We ran rev-vdW-DF2 on an ordered monolayer of the carboxylic acid C7H5F9O2 (R-COOH → RCOO* + H*, R = 1H,1H,2H,2H-perfluorohexyl, H* on a surface anion) on unmodified ZrO2(-111) in the monoclinic phase (2.25 molecules per square nanometre, with 1 in the computational cell) (remark: this kind of calculation missed its lab check; such changes were mostly too negative) and found that its coating-induced vacuum level shift without band bending is -0.68 eV.
When an ordered monolayer of the amine C4H11N (R-NH2 → RNH2*, R = butyl) on bare Al(111) (4.84 molecules per nm², 1 per cell) is calculated with rev-vdW-DF2 (remark: this kind of calculation missed its lab check; such changes were mostly too negative; a thicker slab binds a little more weakly; its size may be too small, as electrons can leak through the layer), the WF shift vs. uncoated substrate is -2.66 eV.